Calculated properties

Crystal & Symmetry & Method & Compression modulus [GPa] \\
\hline
Mg3Y3CuGe2 & P-62m & PET-MAD-S 1.6 (machine-learned potential) & 65 \\